NaAgLiSb (P6_3mc), -0.5% biaxial strain in the (0001) plane by DFT-HSE06 -> volume 21.9 Å³/atom
β-PtO2 (Pnnm), -4.5% uniaxial strain along [001] by DFT-HSE06 -> volume 10.4 Å³/atom
stannite Cu2MnSnSe4 (I-42m), -1% biaxial strain in the (001) plane by DFT-PBEsol -> volume 22.7 Å³/atom
BaCd2AgZn (I4mm) by DFT-HSE06 -> volume 26.4 Å³/atom